formula; symmetry; system; theory; a_iso(¹¹B) [MHz]; A_dip(¹¹B) (A∥ = A_iso + 2A_dip) [MHz]; ¹¹B quadrupolar coupling constant CQ [MHz]; spin-up minus spin-down electron count in the atom's Voronoi cell [electrons]
BN; #216; nitrogen–boron divacancy, charge -1, spin 1/2, about Cs symmetry, nucleus: B with 4 N at 1.47 to 1.59 Å, 3.05 Å from the atom with the most spin, mean of 2 alike; DD-PBE0 on HSE06 geometries; -3.71; 0.76; -1.29; -0.002